Simulation summary

When As on the Si sublattice at the Σ3 (112)[1-10] symmetric tilt GB of CaF2-type CoSi2 (one impurity atom per 1.04 nm²) is calculated with PBEsol (remark: not checked against measurements), the ΔE_seg for the lowest-energy segregation site, bulk CoSi2 substitutional reference (negative = attractive) is -0.21 eV.